Calculated properties

Crystal, Space group, Case, Functional, Remark, Result
Zr4SeS3, C2, -, HSE03, doubtful: the gap is so narrow that the bands may be crossed or inverted, computed electronic band gap 0.13 eV
Ta2Te3, -, "Cl substituting for Te (site 2 of 3) in a sheet, 1 in 18", PBEsol, -, work function Φ 4.61 eV